DFT (PBEsol) run on Sc4TiN5 (I4/mmm), (110) facet, 6.6 Å film finished: density of states within about 0.2 eV of the Fermi level = 0.171 states/eV per atom
rev-vdW-DF2 run on MgPd6Ga8 (R-3), (10-11) facet, 11.8 Å film finished: density of states within about 0.2 eV of the Fermi level = 0.304 states/eV per atom
HSE06 hybrid DFT run on Sn3AsTe2 (I4/mmm), (110) facet, 6.1 Å film (remark: doubtful) finished: density of states within about 0.2 eV of the Fermi level = 0.411 states/eV per atom
DFT (PBEsol) run on Co5Pd (P4/mmm), (110) facet, 3.6 Å film finished: density of states within about 0.2 eV of the Fermi level = 1.153 states/eV per atom, largest spin moment on one atom = 1.889 μB
AM05 run on LaZnSi (I4_1md) finished: density of states within about 0.2 eV of the Fermi level = 0.732 states/eV per atom
WC run on Ti6O (Cmmm), (010) surface, 4.1 Å film finished: density of states within about 0.2 eV of the Fermi level = 1.915 states/eV per atom
GAM run on Ni3InAl2 (P4/mmm), (110) facet, 6.2 Å film (remark: doubtful) finished: density of states within about 0.2 eV of the Fermi level = 0.585 states/eV per atom
GAM run on YSc3Ni4 (R-3m), (10-10) surface, 3.8 Å film finished: density of states within about 0.2 eV of the Fermi level = 0.832 states/eV per atom
DFT (PBEsol) run on Sr2O5I (C2), (001) surface, 16.9 Å film finished: density of states within about 0.2 eV of the Fermi level = 0.430 states/eV per atom
optPBE-vdW run on Ta3TiC4 (R-3m), (11-20) facet, 6.2 Å film finished: density of states within about 0.2 eV of the Fermi level = 0.463 states/eV per atom
DFT (PBEsol) run on TaRu2Ge (I4/mmm), (100) facet, 6.2 Å film finished: density of states within about 0.2 eV of the Fermi level = 0.978 states/eV per atom
DFT-LDA run on La2NiAl4Ge2 (I4/mmm), (100) facet, 8.5 Å film finished: density of states within about 0.2 eV of the Fermi level = 0.533 states/eV per atom
HSE06 hybrid DFT run on Ca2Ni (Cmcm) finished: density of states within about 0.2 eV of the Fermi level = 0.528 states/eV per atom
DFT-LDA run on Au2Sn (I4/mmm), (001) surface, 12.7 Å film finished: density of states within about 0.2 eV of the Fermi level = 0.368 states/eV per atom
HSE06 hybrid DFT run on CaTiIr2Ge (I-4m2), (100) facet, 4.0 Å film finished: density of states within about 0.2 eV of the Fermi level = 0.544 states/eV per atom
GAM run on ScZrGe (P4/nmm), (001) facet, 22.5 Å film finished: density of states within about 0.2 eV of the Fermi level = 0.824 states/eV per atom
HSE03+SOC run on IrRhGe4 (I4_1/amd), (100) facet, 8.3 Å film finished: density of states within about 0.2 eV of the Fermi level = 0.402 states/eV per atom
r2SCAN meta-GGA run on Ag4Al7 (C2/m), (001) facet, 6.6 Å film finished: density of states within about 0.2 eV of the Fermi level = 0.300 states/eV per atom
DFT (PBEsol) run on Ta5Mo2, (001) film, about 14 Å thick ({310} on the underlying cubic axes), with Hf for the outermost Ta finished: density of states within about 0.2 eV of the Fermi level = 1.042 states/eV per atom
HSE06 hybrid DFT run on UPt (R-3m), (11-20) surface, 5.7 Å film finished: density of states within about 0.2 eV of the Fermi level = 0.736 states/eV per atom, spin polarisation near the Fermi level = 7.22 %, largest spin moment on one atom = 1.913 μB
GAM run on Fe2PtPd (P4/mmm), (110) facet, 9.5 Å film finished: density of states within about 0.2 eV of the Fermi level = 0.826 states/eV per atom, spin polarisation near the Fermi level = -68.76 %, largest spin moment on one atom = 3.252 μB
r2SCAN+SOC run on Ta2MoSi2 (P4/mbm) finished: density of states within about 0.2 eV of the Fermi level = 0.524 states/eV per atom
DFT (PBEsol) run on BaCa2Mg (P4/mmm) finished: density of states within about 0.2 eV of the Fermi level = 1.371 states/eV per atom, mean Fermi velocity = 2.533 10⁵ m/s, shear modulus (Hill average) = 9.70 GPa, Young's modulus (Hill average) = 24.25 GPa, elastic constant C11 = 27.64 GPa, elastic constant C12 = 4.67 GPa
r2SCAN meta-GGA run on LaGe (Cmcm), (100) surface, 6.8 Å film finished: density of states within about 0.2 eV of the Fermi level = 0.899 states/eV per atom